DFT results

crystal	case	method	remark	result
gaseous PdCp(NH2)	name: amido(cyclopentadienyl)palladium	B2GP-PLYP-D3(BJ)//ωB97X-D3(BJ)	not checked against measurements; lacks the spin-orbit correction	vertical detachment energy of the isomerized anion 2.26 eV
gaseous IrCp(CO)(PMe3)	name: carbonyl(cyclopentadienyl)(trimethylphosphine)iridium	ωB97M-V//ωB97X-D3(BJ)	not checked against measurements; the ion is at best metastable	first VDE of the corresponding monoanion 0.76 eV
gaseous WCl(NH2)	name: amidochlorotungsten	ωB97M-V//ωB97X-D3(BJ)	not checked against measurements	first VDE of the corresponding monoanion 1.46 eV
gaseous AlCl3(NHMe2)	name: trichloro(dimethylamine)aluminium	PBE0-D3(BJ)//ωB97X-D3(BJ)	not checked against measurements; the ion is at best metastable	first VDE of the corresponding monoanion 1.65 eV